Task: estimate the r2SCAN+U result for CrUO6 (Ama2).
Answer: net moment 0.00 μB per atom

Task: estimate the GGA-PBE result for CuBaP (#194).
Answer: net moment 0.00 μB per atom

Task: estimate the r2SCAN+U result for VMnMgF₆ (#102).
Answer: net moment 0.22 μB per atom

Task: estimate the r2SCAN+rVV10 result for Ta₂ScMgN₅ (#8).
Answer: net moment 0.00 μB per atom

Task: estimate the r²SCAN result for Tl₄GeS₄ (#9).
Answer: net moment 0.00 μB per atom

Q: What does r2SCAN+D4 give for RhTeI (P21/m)?
A: The net moment is 0.00 μB per atom.

Q: What does r²SCAN give for SnAu₂Mn₆ (#123)?
A: The net moment is 0.00 μB per atom.

Q: What does GGA-PBE give for VMnCl₆ (#43)?
A: The net moment is 0.00 μB per atom.

Q: What does r²SCAN give for manganese(III) sulfate (Mn₂(SO₄)₃) (#148)?
A: The net moment is 0.00 μB per atom.

Task: estimate the PBE0 result for beryllium sulfate (BeSO₄) (#9).
Answer: net moment 0.00 μB per atom

Q: What does r2SCAN+rVV10 give for ZrCs₂I₄Cl₂ (#139)?
A: The net moment is 0.00 μB per atom.

Task: estimate the r2SCAN+rVV10 result for Bi₂PbTe₄ (#160).
Answer: net moment 0.00 μB per atom

Task: estimate the r²SCAN result for FeAs (P63/mmc).
Answer: net moment 0.00 μB per atom

Q: What does r²SCAN give for sulvanite NbCu₃Te₄?
A: The net moment is 0.00 μB per atom.

Q: What does r²SCAN give for Ir₅NiSi₄ (#164)?
A: The net moment is 0.00 μB per atom.

Q: What does GGA-PBE give for CoCrScB₆ (#51)?
A: The net moment is 0.00 μB per atom.

Q: What does r²SCAN give for SnCsF₅ (#12)?
A: The net moment is 0.00 μB per atom.

Q: What does r²SCAN give for Cr₂CoSe₄ (#12)?
A: The net moment is 0.00 μB per atom.

Task: estimate the GGA-PBE result for strontium indate (SrIn₂O₄) (#227).
Answer: net moment 0.00 μB per atom

Q: What does GGA-PBEsol give for Li₂RbSbS₄ (#121)?
A: The net moment is 0.00 μB per atom.

Q: What does HSEsol give for Li2CaGeO4 (I-42m)?
A: The net moment is 0.00 μB per atom.

Task: estimate the r2SCAN+rVV10 result for GdRbSiS₄ (#4) (remark: the magnetic order is undecided).
Answer: net moment 0.00 μB per atom

Task: estimate the r2SCAN+U result for Mo₂CrTlO₈ (#62) (remark: the magnetic order is undecided).
Answer: net moment 0.00 μB per atom

Q: What does HSEsol give for PbCs₂F₆ (#189)?
A: The net moment is 0.00 μB per atom.

Task: estimate the BEEF-vdW result for Fe2Se3 (Cc).
Answer: net moment 0.00 μB per atom

Task: estimate the r²SCAN result for Ni₂Mn₂SbAs (#115).
Answer: net moment 1.34 μB per atom

Q: What does r2SCAN+D4 give for C2O2N2S2 (C2/c)?
A: The net moment is 0.00 μB per atom.

Task: estimate the GGA-PBE result for BiZr₂ (#139).
Answer: net moment 0.00 μB per atom

Task: estimate the r²SCAN result for Rh₄LaGe (#187).
Answer: net moment 0.00 μB per atom

Task: estimate the r2SCAN+rVV10 result for lead hydroxychloride (Pb(OH)Cl) (#186).
Answer: net moment 0.00 μB per atom

Task: estimate the r2SCAN+rVV10 result for lead bismuth oxyiodide (PbBiO₂I) (#63).
Answer: net moment 0.00 μB per atom

Task: estimate the r²SCAN result for trilithium heptaphosphide (Li₃P₇) (#173).
Answer: net moment 0.00 μB per atom